First-principles data

r2SCAN on r2SCAN+rVV10 geometries predicts that a Ta atom (bonded to 5 Cl, and to O of the surface) of intact adsorbed TaCl5 on Ir(111), with a quarter layer of O in fcc hollows (2×2) (coverage 0.98 per nm²) (remark: at best metastable, as a reacted form is lower; a bond of the surface opens) has an atoms-in-molecules (AIM) charge on Ta in the ground state of 2.54 e, a net Bader charge of the core-ionized tantalum atom, core-hole charge included of 2.19 e and an adsorbate's uptake of Bader electrons in response to core ionisation (overstates the charge transfer) of 0.97.
r²SCAN predicts that a Ta atom (bonded to 1 O at 2.11 Å, 5 N at 2.21 to 2.33 Å and 1 Ta at 2.73 Å; in the electrode's outer plane) in a stack of amorphous Al$_2$O$_3$ capacitor with TaN(001) electrodes and 4.8 excess O atoms per nm² (remark: one small model of the interface; the stack has a lower, rebuilt form) has a tantalum net charge from Bader partitioning of the ground-state density of 1.82 e.
r²SCAN gives Cu-site Ta in amorphous Cu$_{50}$Ta$_{50}$ (mean over sites) (remark: a learned potential made the glass) an atoms-in-molecules (AIM) charge on Ta of 0.24 e, a Bader atomic volume of Ta of 15.7 Å3, a magnetic moment of the tantalum atom, m(Ta) of 0.0 Bohr magnetons and a distance between Ta and the closest atom of 2.50 angstrom.
r²SCAN gives vacancy-assisted Ta migration in tungsten disilicide (#139) (on W's site, paired with a vacancy of W) (remark: a structure wasn't relaxed in its final electronic state) a net Bader charge of the Ta atom in the transition state of 0.83 e, a Ta magnetic moment at the saddle point of 0.0 Bohr magnetons, a transition-state relaxation volume of 9.9 Å3, a minimum Ta-Si distance at the transition state of 2.58 angstrom and a minimum Ta-W distance at the transition state of 3.19 angstrom.